Computed values

Compound	Method	Remark	Minimum adatom–Ti distance at the TS of the lowest-barrier hop [angstrom]	Transition-state height above the clean surface's topmost atom, for the lowest-barrier hop [angstrom]	abs(m_s) of the adatom from Hirshfeld partitioning, saddle point of the lowest-barrier hop [Bohr magnetons]
isolated Ge adatom on Ti(0001)	GGA-PBEsol	the program warned about an electronic state	2.51	1.82	0.00